DFT results

Formula, Symmetry, Case, Method, Remark, Result
PdSe2, "Pa-3, #205", +0.75% (001) biaxial strain, PBEsol+DMFT, -, maximum dynamically screened moment of a d shell in the paramagnetic state 0.074 Bohr magnetons; largest unscreened (instantaneous) d-shell local moment 0.894 Bohr magnetons; mass enhancement m*/m 1.088
Ti2AlN, "P6_3/mmc, #194", -, DFT (r2SCAN), without LO-TO splitting, ω_max(Γ) 600 cm-1
Sr2Ge4Sb3As, "Cm, #8", -, hybrid DFT (HSE06), -, V/N 27.3 Å³ per atom
LaAg2Al2, "I4/mmm, #139", at 6 gigapascals, PBEsol+SOC, -, minimum optical phonon frequency ω_min at the Γ point (imaginary modes negative) 68.36 cm-1
Hf2ZrAlC4, Pmmm, -, optPBE-vdW, -, V/N 12.3 Å³ per atom
Al5Y, "P4/mmm, #123", -, BEEF-vdW, -, minimum optical phonon frequency ω_min at the Γ point (imaginary modes negative) 120.1 cm-1
Ge2SnSSe2, "I4mm, #107", -, SevenNet-0 (machine-learned potential), -, V/N 25.0 Å³ per atom
NaC2Se2, "C2/m, #12", -, AM05, -, ΔE_f 0.15 eV per atom
Sr4O2I3Br, "Cm, #8", -, DSH, -, calculated energy gap 5.79 eV
Ni2Sn3, "P6_3/mmc, #194", -, rMS-RPBEl, -, DOS near E_F (about ±0.2 eV) 0.337 states/eV per atom
LiAlO2, "I4_1/amd, #141", -, B3PW91, -, calculated energy gap 8.42 eV
Cd2HgZnS3Se, "Pm, #6", -, DFT-PBEsol, -, hole effective mass (harmonic mean over directions) 0.195 m_e; G_Hill 18.88 GPa; modulus of elasticity (Hill average) 51.35 GPa; maximum zone-centre vibrational frequency of the computational cell 302.0 cm-1; mixing enthalpy with respect to Pm Cd3ZnS3Se and Pm Hg3ZnS3Se 2.432 meV per atom; ν_H 0.360
Mg2CdZn2O5, R3m, -, hybrid DFT (HSE06), -, ΔE_f -1.85 eV per atom
Na3MnH6, "R-3, #148", -1.2% (11-20) biaxial strain, DFT (r2SCAN), -, V/N 10.5 Å³ per atom
Sr2TiGeO6, "Fm-3m, #225", -, HISS, -, minimum optical phonon frequency ω_min at the Γ point (imaginary modes negative) 103.2 cm-1
KMg2Cd2P3, "R-3m, #166", -, MACE-MPA-0 (machine-learned potential), -, V/N 24.0 Å³ per atom